{"compound": "perovskite NaCoF3", "method": "r2SCAN+U", "hole effective mass along the c axis [m_0]": 4.0, "hole mass along the a-axis [m_0]": 4.0, "hole effective mass along the b axis [m_0]": 30}
{"compound": "LiHAt", "space_group": "No. 12", "method": "r2SCAN+rVV10", "V/N [Å³/atom]": 27.3}